Computed values

NaAgF3 (Cc, No. 9) | HSE | calculated least direct gap 2.54 eV | density 4.18 g/cm³
TcF4 (technetium tetrafluoride) (Fdd2, No. 43) | HSE | calculated least direct gap 3.96 eV
Rb2TaO3F (I4mm) | HSEsol | calculated least direct gap 4.62 eV | calculated band gap with spin-orbit coupling 3.74 eV | density 6.17 g/cm³ | energy above competing phases -14 meV/atom
K4CdZnS4 (Pccm, No. 49) | HSE | calculated least direct gap 3.50 eV
Lu2SnS4 (Fd-3m) | HSE | calculated least direct gap 2.11 eV
Lu3YO6 (R3, No. 146) | HSE | calculated least direct gap 5.96 eV | density 8.48 g/cm³ | energy above competing phases 49 meV/atom
TlLuSe2 (Fd-3m, No. 227) | HSE | calculated least direct gap 2.02 eV
beta-tellurium trioxide | HSE | calculated least direct gap 3.04 eV
AgHg2AuO4 (P-1, No. 2) | HSE | calculated least direct gap 1.71 eV
NaTiSi2O6 (C2/c) | r2SCAN+U | calculated least direct gap 1.89 eV
TlReO4 (thallium(I) perrhenate) (I41/amd, No. 141) | HSE | calculated least direct gap 4.30 eV
Ca3H4Te (P4/mmm, No. 123) | HSE | calculated least direct gap 2.28 eV